MACE-MPA-0 (machine-learned potential) run on hexagonal AuNi3In2 (#187) finished: lowest optical phonon at the zone centre (negative if imaginary) = -60.54 cm⁻¹
DFT-PBE run on Pb4GeCSn2 (Pm) finished: computed band gap = 0.00 eV
rev-vdW-DF2 run on cubic Sc4Co7Ge6 (#229), ε_[111] = +0.8%, uniaxial finished: density of states within about 0.4 eV of the Fermi level = 0.581 states/eV per atom
SevenNet-0 (machine-learned potential) run on rhombohedral In3Ga2P3As2 (#160), at a pressure of 1 GPa finished: volume = 24.9 Å³/atom